At the r2SCAN level, the (10-17) indium gallium zinc oxide surface (R3m) (remark: may be polar) shows a surface formation energy of 1.57 J m-2.
According to r2SCAN, the (010) surface of Ag4HgGe2S7 (Cc) (remark: perhaps lowered by a distortion) has a surface formation energy of 0.37 J m-2.
According to r²SCAN+rVV10, the (21-30) RbAuTe surface (P63/mmc) has a surface formation energy of 0.41 J m-2.
According to r²SCAN+rVV10, the (10-1) Nd2Er3Te6 surface (C2/m) has a surface formation energy of 0.56 J m-2.
At the r2SCAN level, the (100) magnesium aluminate spinel surface (Fd-3m) (remark: may be polar) shows a surface formation energy of 2.47 J m-2. When MgAl2O4 (spinel, Fd-3m) is measured, the mean surface energy is 1.8 J/m² (surface enthalpy, derived indirectly, oxide melt solution calorimetry).
According to r²SCAN+rVV10, the (100) surface of CdIn2S4 (Fd-3m) has a surface formation energy of 0.68 J m-2.
At the r2SCAN level, the (210) A15 Nb3Au surface shows a surface formation energy of 2.34 J m-2.
According to r2SCAN, the (01-12) surface of BaMgO2 (P3121) has a surface formation energy of 1.08 J m-2.
At the r²SCAN+rVV10 level, the (11-20) surface of Li3Ir2In3 (R3m) shows a surface formation energy of 1.28 J m-2.
At the r2SCAN level, the (100) surface of WMoB (Fmmm) shows a surface formation energy of 3.11 J m-2.
According to r2SCAN, the (001) TaZnAl surface (Cmcm) has a surface formation energy of 2.09 J m-2.
According to r2SCAN, the (310) Ta2Au surface (P42/mnm) has a surface formation energy of 2.41 J m-2.